Simulation summary

According to rev-vdW-DF2, graphite (C) (P63/mmc) (+0.5% biaxial strain in the (0001) plane) has a frequency of the lowest Γ-point optical mode (negative values denote imaginary frequencies) of 45.82 cm-1.

According to GGA-PBEsol, C3Ge3Si5Sn (P3m1) has a formation energy from the elements of 0.36 eV atom⁻¹.

At the GGA-PBEsol level, Ba2HgGa2O6 (R-3m) (remark: doubtful) shows a hole effective mass mh* harmonically averaged over directions of 1.170 m_0.

According to MACE-MPA-0 (machine-learned potential), Co5NiTi4 (P4/mmm) has an atomic volume of 12.7 Å^3/atom.

According to AM05, CrMnSb2 (P-3m1) has a calculated Eg of 0.00 eV.

At the r²SCAN level, AuCo2FeNi4 (Pmm2) shows a density of states within about 0.2 eV of the Fermi energy of 0.634 states/eV per atom, a spin polarisation in the vicinity of the Fermi level of -55.70 % and a highest spin moment of any atom of 3.006 μ_B.

According to GGA-PBE, W6Ni6C (Fd-3m) has a calculated band gap on the k-point mesh, which may exceed the true gap (0 if below 0.1 eV) of 0.00 eV.

At the GGA-PBEsol level, In2AlP3 (P-3m1) shows a calculated Eg of 0.00 eV.

According to GGA-PBEsol, Cs4PdNiBi4 (C2/m) has an atomic volume of 38.6 Å^3/atom.

At the GGA-PBE level, AuSn (Pnma) shows a density of states within about 0.2 eV of the Fermi energy of 0.411 states/eV per atom.

At the HSE06@PBE level, BeO2Zn (Pmn21) ((001) in-plane biaxial strain of -2%) shows a calculated Eg (direct) of 4.125 eV.

According to GGA-PBE, CuSiO3 (Ibam) has a highest spin moment of any atom of 0.647 μ_B.